DFT results

crystal & space group & system & theory & result \\
\hline
Hf3Zr2N5 & Immm & - & DFT-r2SCAN & unit-cell edge length a 3.207 Å; b 4.541 Å; unit-cell parameter c 16.09 Å; density ρ 11.17 g/cm3; average nearest-neighbor distance ⟨d$_{NN}$⟩ 2.256 Å; minimum interatomic distance 2.238 Å \\
hexagonal LiMg$_7$ & P$\bar{6}$m2, No. 187 & neutral Mg-on-Li antisite defect, +0.5% biaxial (0001) strain, 48-atom supercell, Li-rich conditions & PET-OMat-S (machine-learned potential) & ΔE$_f$ 0.08 eV \\
hexagonal YRe$_2$(10$\bar{1}$0) surface & P6$_3$/mmc, No. 194 & 4.7 Å thin film & DFT-PBE & surface formation energy 2.09 J m⁻² \\
tetragonal MgPbO$_2$ & P4mm, No. 99 & - & PBE+D3(BJ) & unit-cell edge length a 3.998 Å; unit-cell parameter c 4.199 Å; density ρ 6.521 g/cm3; average nearest-neighbor distance ⟨d$_{NN}$⟩ 2.105 Å; mean layer spacing 4.199 Å \\